[PBEsol on HSE06 geometries] rutile germanium(IV) oxide, As_Ge, charge 0, spin 1/2, about D2h symmetry, nucleus: Ge with 6 O at 1.86 to 1.91 Å, 3.45 Å from the atom with the most spin, mean of 4 alike (remark: this charge is never the stable one): CQ(⁷³Ge) = 16.8 MHz, N↑ − N↓ in the atom's Voronoi cell = 0.007 electrons